rev-vdW-DF2 run on amorphous SiO2 with 4.1 OH per nm², band of the symmetric C-H stretch of CH2 bonded to C and N (2 modes per cell) at the reacting site before the step O-H* + (O)2Hf(NEtMe)2* → (O)3Hf(NEtMe)* + HNEtMe (earlier: Hf(NEtMe)4 binds at O-H and loses NEtMe as HNEtMe, then the grafted group loses NEtMe as HNEtMe to another O-H), 1.5 nm² cell (remark: such values missed their lab check in r2SCAN+rVV10; one small patch, and a learned potential made the glass) finished: intensity-weighted mean harmonic frequency = 2873 cm^-1